a C dangling bond (backed by three Si, a C adatom over a second-layer C) near the interface of SiO2 on the polar faces of 4H-SiC, 0.4 Å into the amorphous SiO2 from interface 1, the Si face, (0001), of 4H-SiC against SiO2 by TASK (remark: one site in one model; the same calculation in HSE06 missed its lab check) -> Hubbard U of the defect level, U_eff, with q = 0 as the middle charge state 0.82 eV
oxygen vacancy near the a-Al$_2$O$_3$/a-InGaZn$_4$O$_7$ interface, z = 3.7 Å into a-InGaZn$_4$O$_7$ (z = 0 at interface 1), bonding neighbors: 1 In, 3 Zn by HISS (remark: one site in one model; not converged with the cell's size; a lower structure may be missing; the same calculation in HSE06 missed its lab check) -> Hubbard U of the defect level, U_eff, with q = +1 as the middle charge state -1.12 eV
one N atom replacing one O atom in amorphous In-Zn oxide (In:Zn atomic ratio 5:1), O site, d(In–O) = 2.09, 2.10, 2.16 Å in the defect-free cell by DD-PBE0 (remark: a learned potential made the glass; not checked against measurements, and a related check on crystals missed; a single hole may be bound too weakly; one site in one model; may include the glass's own relaxation) -> effective correlation energy U -1.04 eV
interstitial O in amorphous In-Ga-O with an In/Ga atomic ratio of 2/1, site with a peroxide configuration at q = 0, O–Ga = 2.07 Å and O–In = 2.31, 2.55 Å on one O, O–In = 2.14, 2.19 Å on the other by r2SCAN (remark: a learned potential made the glass; not checked against measurements, and a related check on crystals missed; a single hole may be bound too weakly; one site in one model) -> effective correlation energy U -0.68 eV
N vacancy close to the GaN(0001)/Al$_2$O$_3$ interface, depth 0.9 Å in GaN, interface 2 = N-polar (000$\bar{1}$) GaN meeting Al$_2$O$_3$, 1 Al + 3 Ga nearest neighbours by HSE06 (remark: one site in one model; not converged with the cell's size; this method missed its lab check) -> Hubbard U of the defect level, U_eff, with q = +2 as the middle charge state -0.09 eV
O_i in amorphous InGaZnO$_4$, at a site where it rests at charge 0 as a peroxide ion, with O bonded to Ga at 1.94 Å, Ga at 2.32 Å, and O bonded to Ga at 1.89 Å, Zn at 2.27 Å, Zn at 2.36 Å by HSE06 (remark: a learned potential made the glass; not checked against measurements, and a related check on crystals missed; a single hole may be bound too weakly; one site in one model) -> effective correlation energy U -1.12 eV
As_2O≡Ga• centre near the interface of Al$_2$O$_3$ on cation-terminated In$_{0.5}$Ga$_{0.5}$As(001), in In$_{0.5}$Ga$_{0.5}$As, 0.3 Å from the lower cation-terminated In$_{0.5}$Ga$_{0.5}$As(001)/Al$_2$O$_3$ interface (no. 2) by HISS (remark: one site in one model; its depth differs with its charge; the same calculation in HSE06 failed its lab check on Si and SiC) -> Hubbard U of the defect level, U_eff, with q = 0 as the middle charge state -0.21 eV
interstitial O in amorphous In-Zn-O with an In/Zn atomic ratio of 1/1, at a site where it rests at charge 0 as a peroxide ion, with O bonded to Zn at 2.16 Å, In at 2.18 Å, In at 2.30 Å, and O bonded to Zn at 2.16 Å, In at 2.16 Å, In at 2.39 Å by DD-PBE0 (remark: a learned potential made the glass; not checked against measurements, and a related check on crystals missed; a single hole may be bound too weakly; one site in one model; a lower form of another sort isn't counted) -> effective correlation energy U -1.18 eV
H_i near the a-Al$_2$O$_3$/a-InGaZnO$_4$ interface, 0.1 Å deep in the amorphous Al$_2$O$_3$ measured from interface #2, number of bonds: 1 to O for charge +1 e, 1 to Ga for charge -1 e by TASK (remark: one site in one model; the H stays a proton, with its electrons on the stack's own atoms; its depth differs with its charge; the same calculation in HSE06 missed its lab check) -> Hubbard U of the defect level, U_eff, with q = 0 as the middle charge state -3.02 eV
oxygen vacancy near the a-HfO$_2$/a-InGa$_3$Zn$_2$O$_8$ interface, 3.0 Å deep in the a-HfO$_2$ layer measured from interface 2, bonded to 3 Hf by HISS (remark: one site in one model; not converged with the cell's size; a lower structure may be missing; the same calculation in HSE06 missed its lab check) -> Hubbard U of the defect level, U_eff, with q = +1 as the middle charge state -0.33 eV
H_i near the a-ZrO$_2$/a-Al$_2$O$_3$ interface, 1.7 Å deep in the amorphous Al$_2$O$_3$ measured from interface #1, number of bonds: 1 to O for charge +1 e, 1 to Al for charge -1 e by HISS (remark: one site in one model; the H stays a proton, with its electrons on the stack's own atoms; the same calculation in HSE06 missed its lab check) -> Hubbard U of the defect level, U_eff, with q = 0 as the middle charge state -1.70 eV
interstitial O in amorphous In-Ga-Zn oxide (In:Ga:Zn = 1:2:1), at a site where it rests at charge 0 as a peroxide ion, with O bonded to Zn at 2.03 Å, In at 2.17 Å, and O bonded to In at 2.18 Å, In at 2.25 Å, In at 2.52 Å by HSE06 (relaxed in HSE06) (remark: a learned potential made the glass; not checked against measurements, and a related check on crystals missed; one site in one model) -> effective correlation energy U -0.43 eV
O vacancy near the interface of the (001) face of monoclinic HfO$_2$ on amorphous SiO$_2$, interface 2 + 0.8 Å into m-HfO$_2$, 2 hafnium neighbours by HSE06 (remark: one site in one model; a lower electronic state wasn't relaxed; this method missed its lab check) -> Hubbard U of the defect level, U_eff, with q = -1 as the middle charge state 0.49 eV
oxygen vacancy near the a-Hf$_{0.5}$Zr$_{0.5}$O$_2$/a-SiO$_2$ interface, 3.1 Å deep in the a-SiO$_2$ layer measured from interface 1, bonded to 2 Si by r2SCAN (remark: one site in one model; a nearby site is lower; a lower state of another sort isn't counted; not converged with the cell's size; the same calculation in HSE06 missed its lab check) -> Hubbard U of the defect level, U_eff, with q = +1 as the middle charge state -1.19 eV
interstitial O in amorphous In-Ga-O with an In/Ga atomic ratio of 1/1, at a site where it rests at charge 0 as a peroxide ion, with O bonded to In at 2.24 Å, In at 2.39 Å, In at 2.63 Å, and O bonded to In at 2.13 Å, In at 2.17 Å, Ga at 2.34 Å by HISS (remark: a learned potential made the glass; not checked against measurements, and a related check on crystals missed; a single hole may be bound too weakly; one site in one model; a lower form of another sort isn't counted) -> effective correlation energy U -1.34 eV
H interstitial at the SiO$_2$/Si$_{0.75}$Ge$_{0.25}$(001) interface (Si$_{0.75}$Ge$_{0.25}$ strained to Si), depth 0.9 Å in Si$_{0.75}$Ge$_{0.25}$ (interface 2), 2-fold Si coordination for q = +1, 1-fold for q = -1 by TASK (remark: one site in one model; the same calculation in HSE06 missed its lab check) -> Hubbard U of the defect level, U_eff, with q = 0 as the middle charge state -0.28 eV
interstitial O in amorphous Ga-Zn-O with an Ga/Zn atomic ratio of 1/2, local structure when q = 0: peroxide unit, one O bound to Ga/Zn at 1.89/1.98 Å, the other to Zn/Zn at 1.96/1.98 Å by HSE06 (remark: a learned potential made the glass; not checked against measurements, and a related check on crystals missed; a single hole may be bound too weakly; one site in one model) -> effective correlation energy U -0.30 eV
one N atom replacing one O atom in amorphous In-Ga oxide (In:Ga atomic ratio 3:1), O site, d(In–O) = 2.06, 2.07, 2.10 Å in the defect-free cell by HSE06 (relaxed in HSE06) (remark: a learned potential made the glass; not checked against measurements, and a related check on crystals missed; one site in one model) -> effective correlation energy U 0.70 eV
N_O defect in a-In-Ga-Zn-O with a cation ratio of In:Ga:Zn = 3:1:1, oxygen site, original nearest neighbors: Ga 2.00 Å, In 2.19 Å, In 2.32 Å, In 2.34 Å by HISS (remark: a learned potential made the glass; not checked against measurements, and a related check on crystals missed; a single hole may be bound too weakly; one site in one model) -> effective correlation energy U -0.06 eV
one N atom replacing one O atom in amorphous In-Ga oxide (In:Ga atomic ratio 1:2), O site, original bond lengths 1.78 Å (Ga), 2.05 Å (In), 2.12 Å (In) by HISS (remark: a learned potential made the glass; not checked against measurements, and a related check on crystals missed; a single hole may be bound too weakly; one site in one model; includes a lasting rearrangement of the glass) -> effective correlation energy U 2.42 eV
oxygen vacancy near the a-HfO$_2$/a-InGaZnO$_4$ interface, z = 0.0 Å into a-HfO$_2$ (z = 0 at interface 1), bonding neighbors: 2 Hf, 1 In, 1 Zn by HISS (remark: one site in one model; includes a wider rearrangement of the stack; not converged with the cell's size; a lower structure may be missing; the same calculation in HSE06 missed its lab check) -> Hubbard U of the defect level, U_eff, with q = +1 as the middle charge state -1.59 eV
V_N near the interfaces of SiO$_2$ on polar-terminated GaN, 3.9 Å inside GaN from its Ga-polar (0001) interface with SiO$_2$ (interface 1), bonded to 4 Ga by TASK (remark: one site in one model; not converged with the cell's size; the same calculation in HSE06 missed its lab check) -> Hubbard U of the defect level, U_eff, with q = +2 as the middle charge state -0.16 eV
one N atom replacing one O atom in amorphous In-Zn oxide (In:Zn atomic ratio 1:2), O site, d(Zn–O) = 1.86, 1.90, 1.90 Å in the defect-free cell by DD-PBE0 (remark: a learned potential made the glass; not checked against measurements, and a related check on crystals missed; a single hole may be bound too weakly; one site in one model) -> effective correlation energy U 0.18 eV
O_i near the a-SiO$_2$/a-InGaZnO$_4$ interface, 2.9 Å into the amorphous InGaZnO4 from interface 2, bonded to 2 O + 1 Zn at charge +2, bonded to 1 In + 1 Si + 2 Zn at charge -2 by HSE06 (remark: one site in one model; includes a wider rearrangement of the stack; not converged with the cell's size; an unsure charge correction; its depth differs with its charge; this method missed its lab check) -> Hubbard U of the defect level, U_eff, with q = -1 as the middle charge state -0.78 eV
an O vacancy near the interface of monoclinic ZrO2(001) on amorphous SiO2, 5.9 Å into the monoclinic ZrO2 from interface 1, at a site bonded to 3 Zr by r2SCAN (remark: one site in one model; the same calculation in HSE06 missed its lab check) -> Hubbard U of the defect level, U_eff, with q = +1 as the middle charge state 0.53 eV, Hubbard U of the defect level, U_eff, with q = 0 as the middle charge state 0.87 eV, Hubbard U of the defect level, U_eff, with q = -1 as the middle charge state 0.19 eV
vacant O site near the junction of SiO$_2$ with the (110) surface of Si, 5.5 Å deep in the a-SiO$_2$ layer measured from interface 2, bonded to 2 Si by TASK (remark: one site in one model; not converged with the cell's size; the same calculation in HSE06 missed its lab check) -> Hubbard U of the defect level, U_eff, with q = +1 as the middle charge state -1.22 eV
interstitial H near the interface of amorphous Al2O3 on amorphous InGa3Zn2O8, 1.9 Å into the amorphous Al2O3 from interface 1, bonded to 1 O at charge +1, bonded to 1 Ga at charge -1 by TASK (remark: one site in one model; the H stays a proton, with its electrons on the stack's own atoms; its depth differs with its charge; the same calculation in HSE06 missed its lab check) -> Hubbard U of the defect level, U_eff, with q = 0 as the middle charge state -0.92 eV
N vacancy near the pseudomorphic Al$_{0.25}$Ga$_{0.75}$N/GaN(0001) interface, 6.1 Å inside Al$_{0.25}$Ga$_{0.75}$N, measured from interface 1 with the Ga-polar (0001) face of GaN, bonded to 1 Al and 3 Ga by HISS (remark: one site in one model; the same calculation in HSE06 missed its lab check) -> Hubbard U of the defect level, U_eff, with q = +2 as the middle charge state -0.05 eV, Hubbard U of the defect level, U_eff, with q = +1 as the middle charge state 2.75 eV, Hubbard U of the defect level, U_eff, with q = 0 as the middle charge state 0.18 eV
O vacancy near the interface of HfO$_2$/SiO$_2$ on Si(110), 1.6 Å into the amorphous SiO2 from interface 2, the first interface of SiO2 with HfO2, at a site bonded to 2 Si by HISS (remark: one site in one model; not converged with the cell's size; the same calculation in HSE06 missed its lab check) -> Hubbard U of the defect level, U_eff, with q = +1 as the middle charge state -2.83 eV
N on O's site in amorphous In-Ga oxide (In:Ga = 1:5), at an O site originally bonded to Ga at 1.80 Å, Ga at 1.85 Å, Ga at 1.95 Å by HSE06 (remark: a learned potential made the glass; not checked against measurements, and a related check on crystals missed; a single hole may be bound too weakly; one site in one model) -> effective correlation energy U 1.09 eV
oxygen interstitial (O_i) in a-In-Ga-Zn-O with In:Ga:Zn = 5:1:6, at a site where it rests at charge 0 as a peroxide ion, with O bonded to In at 2.17 Å, Zn at 2.21 Å, In at 2.55 Å, and O bonded to In at 2.13 Å, In at 2.38 Å, In at 2.41 Å by r2SCAN (remark: a learned potential made the glass; not checked against measurements, and a related check on crystals missed; a single hole may be bound too weakly; one site in one model; in a larger cell the conduction band may take its electrons) -> effective correlation energy U 0.05 eV
oxygen interstitial (O_i) in a-In-Ga-Zn-O with In:Ga:Zn = 1:1:2, at a site where it rests at charge 0 as a peroxide ion, with O bonded to Ga at 2.13 Å, Zn at 2.16 Å, In at 2.22 Å, and O bonded to Ga at 1.91 Å, Zn at 2.10 Å, Zn at 2.11 Å by HSE06 (remark: a learned potential made the glass; not checked against measurements, and a related check on crystals missed; a single hole may be bound too weakly; one site in one model; includes a lasting rearrangement of the glass) -> effective correlation energy U -0.58 eV